Simulation summary

one Li atom on free-standing monolayer h-BN with a 21.8° tilt boundary of pentagons and heptagons, with N-N bonds (at the transition state for passing through) was studied in r2SCAN+rVV10, where its energy cost of deforming the sheet equals 4.00 eV.

A Zn atom (neighbours O at 1.88, 1.92, 2.03 and 2.16 Å; nearest metal In at 3.09 Å; 3.86 Å from the defect) at an O vacancy (charge +2; the missing O was bonded to 3 In and 1 Zn; nearest metals In at 2.4 Å, In at 2.6 Å, Zn at 2.8 Å, In at 3.2 Å and Zn at 3.3 Å) in a-InGaZnO₄ at a low density of 5.24 g/cm³ was studied in r2SCAN meta-GGA (remark: not checked against measurements; a learned potential made the glass; includes a lasting rearrangement of the glass; without the cell's charged background, about 0.2 eV higher per unit of positive charge; with the core hole its sign may differ), where its initial-state chemical shift of the Zn 1s binding energy from its mean in the defect-free film equals -0.74 eV and its initial-state ΔBE(Zn 1s) vs. the same atom without the defect equals -0.49 eV.

the gas-phase dissociative ionization e⁻ + GeH(NMe2) → GeH + NMe2⁺ + 2 e⁻ was studied in ωB97M-V//ωB97X-D3(BJ) (remark: not checked against measurements; a ground state's spin is unsure; the ion is taken intact, though it has a lower isomer), where its thermochemical threshold at 0 K equals 12.09 eV.

The initial uptake of Mo(C6H6)2 after the inhibitor acetylacetone (enol) (100 Pa; a layer with a one-molecule gap in each cell wherever it stays) on clean Mo(110) vs. a-Si₃N₄, σ(NH₂) = 4.3 nm⁻², σ(NH) = 4.3 nm⁻² (p_precursor = 10 Pa) was studied in transition-state theory on rev-vdW-DF2//r2SCAN+rVV10 (no better than guessing on published processes) (remark: this method missed its lab check on sticking probabilities; first steps on ideal surfaces, not a film's selectivity; one patch of a glass that a learned potential made; the limits are for a further step that takes 1 s or no time; the slab has a lower form; this approach missed its lab check on selectivity; uptake on Mo(110) is rough; uptake on Si3N4 may be too low), where its lower bound on log10(r_uptake on Mo(110) / r_uptake on Si₃N₄) at 150 °C equals -5.6, its lower bound on log10(r_uptake on Mo(110) / r_uptake on Si₃N₄) at 250 °C equals -4.5, its lower bound on log10(r_uptake on Mo(110) / r_uptake on Si₃N₄) at 350 °C equals -3.7, its orders of magnitude by which uptake on Mo(110) is faster than on Si₃N₄ at 150 °C, upper limit equals -2.1, its orders of magnitude by which uptake on Mo(110) is faster than on Si₃N₄ at 250 °C, upper limit equals -1.8 and its orders of magnitude by which uptake on Mo(110) is faster than on Si₃N₄ at 350 °C, upper limit equals -1.6.

Within HSE06 hybrid DFT, wurtzite GaN co-doped with Sr (4.17% of cation sites) and Sn (4.17% of cation sites) (unstressed, disorder represented by a single Ga₄₄Sr₂Sn₂N₄₈ quasirandom cell) (remark: the same calculation in r2SCAN+rVV10 missed its lab check) is found to have a basal-plane high-frequency permittivity ε∞,11, 3 ∥ c of 5.24 and an ion-clamped dielectric constant parallel to c of 5.37.

Within r2SCAN+rVV10, the reaction Hf(OtBu)4 → Hf(OtBu)3* + OtBu* (Hf(OtBu)4 = tetrakis(tert-butoxo)hafnium) at a full inhibitor layer of butanethiol (bound by BuSH → C4H9S* + ½ H2; 5.7 per nm²) on Ru(0001) (clean surface) (supercell area of 1.57 nm²) (remark: not checked against measurements; a surface atom is drawn up, over an unknown barrier; from a constrained structure, not a true saddle) is found to have an energy of the transition state with respect to the separated reactants of 8.72 eV, an activation barrier from the adsorbed state of 9.50 eV and an inhibitor-induced shift in transition-state energy (inhibited minus uninhibited surface, each at its best site) of 11.16 eV.

gaseous Sb(CF3)2 (name: bis(trifluoromethyl)antimony) was studied in ωB97M-V without VV10//ωB97X-D3(BJ) (remark: not checked against measurements), where its average static electronic dipole polarizability equals 10.7 Å³.

Within r2SCAN+rVV10, Pca2₁ Hf₀.₅Zr₀.₅O₂ (zero external stress, single Hf₁₆Zr₁₆O₆₄ SQS cell, concerted ferroelectric switching by O migration across the cation layers via Pbcm) is found to have a V‡ per cation site of 32.64 Å³ and a calculated energy band gap (at the transition state) of 4.68 eV.

The point defect Ag(Ga) in GaN (gallium nitride) (charge state -2, free-carrier scattering neglected, defect concentration 1 × 10²⁰ cm⁻³) was studied in r2SCAN + T-matrix and Boltzmann transport (remark: this method missed its lab check on dopants that give free carriers; the defect's scattering is probably a little low), where its lattice thermal conductivity perpendicular to the c axis at 300 K equals 91.7 W/(m·K) and its c-axis lattice thermal conductivity κL at 300 K equals 90.4 W/(m·K).

Within ωB97X-D3(BJ), the transition state for conversion of RhCl₃ and N₂H₄ into Rh(NH₂NH)Cl₂ and HCl by homogeneous vapor-phase protonolysis (on the S = 0 spin surface) is found to have an imaginary frequency magnitude of 853 cm-1 and a sum of Hirshfeld atomic charges Σq over the fragment from reactant 1 of -0.38 e.

Within DD-r2SCAN, the point defect Cu(Si) in 4H-SiC [P6₃mc, no. 186] (h configuration on the Si sublattice, M(q = +1) = 2 μ_B, M(q = 0) = 3 μ_B) (remark: the spin is unsure; such values missed their lab check) is found to have an Eem^vert (e⁻ capture, initial q = +1) of 3.12 eV and a vertical photoionisation energy for hole release from charge state +1 of 0.39 eV.

Be-doped monoclinic Hf₀.₅Zr₀.₅O₂ (P21/c) with Be on 3.12% of cation sites and charge-compensating vacancies on 1.56% of O sites (on a (001) polar-phase template at 0% epitaxial strain, in its own energetically favored orientation, one Zr₁₆Hf₁₅BeO₆₃ quasirandom configuration) was studied in r2SCAN+rVV10, where its volume per cation equals 34.40 Å³ and its half the trace of the in-plane stress tensor (tensile positive) equals -0.5 GPa.

Pbcn-phase HfO₂ with Sr substituting 3.12% of the cations, compensated by O vacancies at 1.56% of O sites (unstressed, disorder represented by a single Hf₃₁SrO₆₃ quasirandom cell) was studied in r2SCAN+rVV10, where its volume per cation equals 36.41 Å³.

The point defect Oᵢ in monoclinic HfO₂ [P2₁/c, no. 14] (charge 0, on the O site with 3 Hf at 2.04 to 2.14 Å, atom: O with 1 O at 1.49 Å and 3 Hf at 2.18 to 2.46 Å, part of the defect) was studied in PBEsol ΔSCF on r2SCAN geometries (remark: such values missed their lab check), where its O 1s core-level shift with respect to the site-averaged pristine bulk value equals 2.06 eV.

Si-N bond breaking by F⁻ (aqueous, SiO_xN_y cluster model Si(OSiH₃)(NH₂)₂-NHSiH₃) (plus 3 explicit H2O, etchant conc. 1 M, proceeding associatively) was studied in ωB97M-V/SMD//B3LYP-D4 (remark: this method missed its lab check; ωB97M-V's Si-N barriers are far below those from measured etch rates), where its gas-phase electronic contribution to ΔG‡ at 25 °C equals -19.2 kJ/mol, its contribution of implicit solvation to the free energy of activation at 25 °C equals 25.5 kJ/mol, its ZPE correction to the activation free energy at 25 °C equals 7.0 kJ/mol, its thermal enthalpy component of the free energy barrier at 25 °C equals -4.0 kJ/mol and its entropy term (-TΔS) of the free energy barrier at 25 °C equals 66.3 kJ/mol.

an isolated pair of neutral Na and Cr atoms (lowest electronic state found, relative to the separate atoms) was studied in scalar-relativistic CCSD(T) (remark: not checked against measurements), where its pair interaction energy at an interatomic distance of 0.45 Å equals 769.5 eV, its pair interaction energy at an interatomic distance of 0.5 Å equals 556.1 eV, its pair interaction energy at an interatomic distance of 0.6 Å equals 313.4 eV, its pair interaction energy at an interatomic distance of 0.7 Å equals 194.3 eV, its pair interaction energy at an interatomic distance of 0.8 Å equals 129.2 eV and its pair interaction energy at an interatomic distance of 0.9 Å equals 87.16 eV.